Computed values

According to CCSD(T)//ωB97X-D3(BJ), the gas-phase dissociative electron attachment e⁻ + AlH3(thf) → AlH2(thf)⁻ (as loosely held pieces) + H (thf: tetrahydrofuran) (remark: not checked against measurements) has a thermochemical threshold Eth(0 K) of 3.29 eV. At the DFT-r2SCAN level, a near-interface Si dangling-bond defect (two Ge neighbors, one O neighbor) in HfO2/SiO2/strained Si0.75Ge0.25(001) (lattice-matched in plane to Si) (0.4 Å into the Si0.75Ge0.25 from interface 4, the lower (001) face of Si0.75Ge0.25 against SiO2, total charge 0, reaction: Si-H + NH3 → Si-NH2 + H2) (remark: one path at one site in one model; not checked against measurements) shows an EIS − [E(neutral passivated site) + E(NH3, gas)] of -1.51 eV and an energy at the top of the reaction barrier, taking the isolated uncharged passivated site plus NH3 in vacuum as zero of 1.24 eV. At the r2SCAN with half a core hole level, an O atom (neighbours In at 2.11 Å (which has 5 O), In at 2.12 Å (6 O), In at 2.21 Å (5 O), In at 2.32 Å (6 O)) in amorphous In-Ga-Zn-O (In:Ga:Zn = 2:1:1) (undefected host, quenched structure no. 4, broadening width 1 eV, energies corrected to reproduce the experimental peak in ZnO) (remark: not checked against measurements; a learned potential made the glass) shows an O K-edge XANES peak height (absolute cross section, peak 1 of 3) of 1.16 Mb, an O K-edge absorption cross section at the 2nd of 3 peaks of 0.82 Mb and an O K-edge NEXAFS cross section at the 3rd of 3 maxima of 0.96 Mb. At the r2SCAN+rVV10 level, a bilayer of α-In2Se3 (fourfold side down) on α-In2Se3 (fourfold side up) midway between AcBbA BcCaB and AcBbA CaAbC stacking (stacking written from the bottom layer up, anion sites capitalized, field-effect doping with two symmetric gates, 300 K electronic temperature, no relaxation upon doping) (remark: not checked against measurements) shows an electronic free energy relative to AcBbA BcCaB stacking with 3×10¹³ holes per cm² of 19.52 meV per unit cell, an electronic free energy relative to AcBbA BcCaB stacking with 1×10¹³ holes per cm² of 19.89 meV per unit cell, an electronic free energy relative to AcBbA BcCaB stacking with 0.3×10¹³ holes per cm² of 19.94 meV per unit cell, an electronic free energy relative to AcBbA BcCaB stacking with no carriers of 19.94 meV per unit cell, an electronic free energy relative to AcBbA BcCaB stacking with 0.3×10¹³ electrons per cm² of 19.97 meV per unit cell and an electronic free energy relative to AcBbA BcCaB stacking with 1×10¹³ electrons per cm² of 19.99 meV per unit cell. At the DFT-HSE06 level, an O vacancy with added H near the interface of orthorhombic Hf0.5Zr0.5O2(100) on amorphous SiO2 (at a depth of 0.3 Å in orthorhombic Hf0.5Zr0.5O2, measured from interface 1) (remark: one site in one model; includes a wider rearrangement of the stack; this method missed its lab check) shows an ε(+1/-1) − E_VBM (orthorhombic Hf0.5Zr0.5O2) of 4.27 eV. At the B3LYP-D4/C-PCM level, the fourth intermediate in the aqueous cleavage of the Ge-O bond of Ge(OH)2F-OSiH3 (a cluster model of SiGe's oxide) by HF with H3O⁺ (3 further explicit waters, etchant at 1 mol/L, its parts already together, associative path; at this point: adduct) shows a Ge–O_LG distance (LG: leaving group) of 1.938 Å. At the r2SCAN on r2SCAN+rVV10 geometries level, a Cl atom (in Cl4H5HfN3Ta; bonded to Ta; Cl-Ta 2.40 Å) of the adsorbed product of the step Hf-N-H* + TaCl5 → Hf-N-TaCl4* + HCl (earlier: HfCl4 binds at N-H and loses Cl as HCl, then NH3 replaces the grafted group's Cl with NH2, releasing HCl (three times)) on β-Si3N4(0001) slab terminated by 6.0 NH2 and 6.0 NH per square nanometer of surface (adsorption density 0.67 nm⁻²) (remark: the product may have lower forms) shows a Q_Bader of Cl (ground state) of -0.63 e, a Bader charge of Cl with the core hole (hole charge included) of 0.06 e and an adsorbate Bader electron gain in the core-hole state (overstates charge transfer) of 0.15. According to harmonic transition-state theory on RPBE//rev-vdW-DF2, the reaction WO(OH)* + H* → WO* + H2O* on Si-terminated tetragonal WSi2(112) (remark: the saddle is only one stage's, and another may be higher; DFT didn't follow the whole path) has a log10 of the forward reaction rate per site in s⁻¹ at unit coverages and 200 °C of -7.6, a log10 of the forward reaction rate per site in s⁻¹ at unit coverages and 300 °C of -4.1, a log10 of the forward reaction rate per site in s⁻¹ at unit coverages and 400 °C of -1.7 and a log10 of the reverse rate constant in s⁻¹ at 300 °C, per site at unit coverages of 5.2. At the ωB97X-D3(BJ) level, gaseous Zr(SiH3)Cl3⁻ (doublet, anion of: trichloro(silyl)zirconium) shows a Hirshfeld charge of the zirconium atom of 0.32 e, a Hirshfeld partial charge on the silyl ligand of -0.37 e, a min. signed Hirshfeld charge on one Cl atom of -0.34 e, a most positive chlorine Hirshfeld atomic charge of -0.30 e, a net Hirshfeld spin population at the Zr site of 0.80 and a silyl Hirshfeld spin population of 0.08. According to DFT-r2SCAN, a native aluminum interstitial (Al_{i}) in Al1 Ir1 (#221) (remark: this method missed its lab check on diffusion in compounds; a lower path may exist) has a diffusion barrier of 0.32 eV. According to transition-state theory on rev-vdW-DF2//r2SCAN+rVV10, the reaction O-H* + SiHCl3 → O-SiHCl2* + HCl (first ligand exchange) on hydroxylated α-Al2O3(0001), with 15.3 bridging OH per nm² (1.37 nm² cell) (remark: r2SCAN+rVV10 missed its lab check on barriers) has a log k (base 10, s⁻¹) referenced to the adsorbed state, T = 300 °C of 7.2 and a log k (base 10, s⁻¹) referenced to the adsorbed state, T = 400 °C of 7.9. According to r2SCAN+rVV10, the reaction Si-H* + Si2Cl6 → Si-Cl* + SiH(SiCl3)Cl2 on Si(100)-(2×1):H with one H per dimer atom (1.18 nm² periodic slab model) has a Si–Cl bond length of the newly formed bond in the product of 2.08 Å. At the detailed balance with unit sticking on rev-vdW-DF2 level, N(CH3)3 adsorbed on Ni(111) (remark: this method missed its lab check on binding energies) shows a log10 of the thermal desorption rate constant k_des in s⁻¹ at 200 °C of 6.0, a log10 of the thermal desorption rate constant k_des in s⁻¹ at 300 °C of 7.8 and a log10 of the thermal desorption rate constant k_des in s⁻¹ at 400 °C of 9.1. According to r2SCAN+rVV10//rev-vdW-DF2, Br/C49-TiSi2(021) (atomic adlayer, Si-terminated substrate, a < c < b) (periodic surface cell of 1.36 square nanometres) (remark: not checked against measurements) has an E_f per adsorbate at 0.7 nm⁻² (average, referenced to Br2(g)) of -2.23 eV, an E_f per adsorbate at 3.7 nm⁻² (average, referenced to Br2(g)) of -2.16 eV, an E_f per adsorbate at 5.2 nm⁻² (average, referenced to Br2(g)) of -2.09 eV and an E_f per adsorbate at 7.4 nm⁻² (average, referenced to Br2(g)) of -1.96 eV. According to rev-vdW-DF2, the H-transfer step from adsorbed CH3CHCH to the Mo(110) surface, CH3CHCH* → CH3CCH* + H* (remark: this method missed its lab check; no saddle, as the path falls straight to the products; the top lies below the separated reactants or products) has a ΔE_max of the proposed path vs. adsorbed reactant of -0.05 eV. According to ωB97M-V//ωB97X-D3(BJ), gaseous IO (name: iodine monoxide) has a cation relaxation energy (E_relaxed − E_neutral geometry) of -0.11 eV and an energy of the relaxed anion relative to the anion at the neutral geometry of -0.05 eV. At the ωB97M-V//ωB97X-D3(BJ) level, the gas-phase dissociative electron attachment e⁻ + BH2Et → BH2 + C2H5⁻ (remark: not checked against measurements) shows a thermochemical threshold Eth(0 K) of 4.65 eV. According to DFT-HSE06, Cu1 Si2 Zr1 (#129) (structure optimized with r2SCAN) has a ballistic-limit conductance per cross-sectional area, current crossing the (001) plane of 0.368 ×10¹⁵ S/m², a ballistic-limit conductance per cross-sectional area, current crossing the (100) plane of 0.549 ×10¹⁵ S/m², a ballistic-limit conductance per cross-sectional area, current crossing the (110) plane of 0.499 ×10¹⁵ S/m², a ballistic-limit conductance per cross-sectional area, current crossing the (101) plane of 0.539 ×10¹⁵ S/m² and a ballistic-limit conductance per cross-sectional area, current crossing the (111) plane of 0.501 ×10¹⁵ S/m². According to r2SCAN+rVV10, the reaction Si2H6(g) → Si2H5* + H* (dissociative adsorption; Si2H5 goes to the Si atom and H to the As atom) at the two atoms of one dimer (bare Si and bare As) on clean Si(001)-2×1 (2.36 nm² cell) (remark: its electronic state is in doubt) has a d_Si-Si (new bond, final state) of 2.35 Å and a length of the newly formed H-As bond in the product of 1.51 Å. At the rev-vdW-DF2 level, graphene with an adsorbed Sn_4 cluster (no chemical reaction with the support) (remark: the same calculation in r2SCAN+rVV10 missed its lab check; the heaped form may be barely stable, or a saddle) shows an energy of the heaped or upright form less the flat-lying form of 0.31 eV. According to r2SCAN ΔSCF, a Zn atom (with a share of the trapped electrons; neighbours O at 2.02, 2.05 and 2.12 Å; nearest metal Ga at 2.34 Å; 1.62 Å from the defect) at an O vacancy (charge 0; the missing O was bonded to 1 Ga and 2 Zn; nearest metals Ga at 1.5 Å, Zn at 1.6 Å, Zn at 2.6 Å, Ga at 2.9 Å and Zn at 3.7 Å) in amorphous In-Ga-Zn oxide (In:Ga:Zn = 1:3:6) (remark: not checked against measurements; a learned potential made the glass; includes a lasting rearrangement of the glass) has a Zn 2p core-level binding energy shift relative to the Zn average in the defect-free film of 0.06 eV. At the rev-vdW-DF2 level, the band of the O-H stretch of weakly hydrogen-bonded OH bonded to Si (the higher in wavenumber of 2 such; one mode per cell) at the reacting site before the step O-MoCl4* + H2O → O-MoCl3(OH)* + HCl (earlier: MoCl5 binds at O-H and loses Cl as HCl) on SiO2(101) (α-cristobalite, 4.9 single silanols/nm²) (slab model with a cell area of 1.6 nm²) shows an average length of the bonds undergoing the stretching vibration of 0.981 Å. At the r2SCAN+rVV10 with PBEsol's Born charges and ε∞ level, rocksalt MgO with 3 Mg replaced by Be in a supercell of 16 formula units (single-domain crystal at 0 K modeled by one zero-stress SQS, strain held fixed, space group P1, pseudocubic lattice constants a ≤ b ≤ c) (remark: this method missed its lab check; r2SCAN+rVV10 misses the rise in permittivity seen in real (Be,Mg)O films) shows an average total (electronic + ionic) dielectric constant of 9.59, a static dielectric constant along a of 9.49, a b-axis static k value of 10.2 and a static k value in the c direction of 9.13. According to r2SCAN+rVV10, a single ruthenium adatom on Co(0001) whose surface layer is a quarter Pd (remark: not checked against measurements; the added element's arrangement is assumed) has a minimum activation energy for surface diffusion by hopping of 0.771 eV and an adatom–surface atom exchange barrier, Eex of 1.473 eV. According to rev-vdW-DF2, OH* on Si-terminated TaSi2(10-12) has an adsorbate net charge from Bader charge analysis of -0.79 e, a ΔΦ upon adsorption (1 adsorbate per 1.53 nm²) of -0.32 eV and an upper end of the adsorbate's harmonic vibrational spectrum of 3654 cm^-1. According to LC-ωPBE-D3(BJ)/SMD//B3LYP-D4 with no outer waters and a literature proton hydration energy, the acid dissociation equilibrium C2H4O2 ⇌ H⁺ + C2H3O2⁻ in aqueous solution (ligand, in any protonation state: acetate) (remark: the same calculation in ωB97M-V/SMD missed its lab check; the method's mean absolute error on like measurements is 3.8 log units) has a pKa (25 °C) of 9.0. According to DFT-HSE06, zinc on the aluminum site (ZnAl) in 2H-AlN (M_tot = 1 μ_B at q = 0, M_tot = 0 μ_B at q = -1) (remark: from an extrapolated curve; such barriers missed their lab check, and real ones can be far lower) has a hole capture barrier Eb (classical, CCD, initial charge state q = -1) of 0.06 eV. According to ωB97X-D3(BJ), the gas-phase reaction Ru(chd)(CO)2 + SiH3NHSiH3 → RuH(N(SiH3)2)(chd)(CO)2 (second reactant: a molecular model of an imide bridge; surface modeled: silicon nitride; chd: 1,3-cyclohexadiene) has an entropy of activation at 298 K and 1 bar (singlet pathway, from separated reactants) of -206.5 J/(mol K) and a ZPVE term in the enthalpy barrier for the singlet channel with respect to infinitely separated reactants of -4.1 kJ mol⁻¹. At the transition-state theory on r2SCAN+rVV10 (no better than guessing on published processes) level, the initial uptake of RuO4 after the inhibitor hexanethiol (100 Pa; a layer with a one-molecule gap in each cell wherever it stays) on uncovered Cu(111) compared with a SiOCH surrogate, methylated amorphous SiO2 carrying 2.8 Si-bound CH3 and 1.4 OH per nm² (partial pressure of the precursor: 10 Pa) (remark: this method missed its lab check on sticking probabilities; first steps on ideal surfaces, not a film's selectivity; one patch of a glass that a learned potential made; the slab may have a lower form; this approach missed its lab check on selectivity; uptake on Cu(111) is rough; uptake on SiOCH may be too low) shows a base-10 logarithm of the uptake rate on Cu(111) relative to SiOCH at 150 °C of 13.2 and a base-10 logarithm of the uptake rate on Cu(111) relative to SiOCH at 250 °C of 11.5. At the DFT-r2SCAN level, an O vacancy in a stack of amorphous Ta2O5 sandwiched between TiN(001) electrodes (site coordinated to 2 Ta and 1 Ti, 2.1 Å from the electrode's surface plane at interface 2, 8.6×10¹³ cm⁻²) (remark: one site in one model) shows a number of electrons the electrode gains from the defect, from Bader analysis of 0.39 and a shortest interatomic distance across the vacancy (Ta–Ti) of 3.04 Å. At the rev-vdW-DF2 level, the reaction PtSi(s) + Pt(CH2CHCH2)2(g) → Pt2Si(s) + 7/2 C(s) + 5/2 CH4(g) (remark: this method missed its lab check, putting depositions too far uphill) shows an electronic contribution to the reaction energy of -4.88 eV, a reaction Gibbs energy at 200 °C with all gaseous species at partial pressures of 1 bar of -5.68 eV, a reaction Gibbs energy at 300 °C with all gaseous species at partial pressures of 1 bar of -5.83 eV and a reaction Gibbs energy at 400 °C with all gaseous species at partial pressures of 1 bar of -5.97 eV. According to r2SCAN+rVV10//rev-vdW-DF2, Ti(C6H6)* on Al-terminated Al3Ti(110) (remark: the same calculation in rev-vdW-DF2 missed its lab check) has a formation energy (reference species: Ti(s), CH4(g), H2(g)) of 5.46 eV.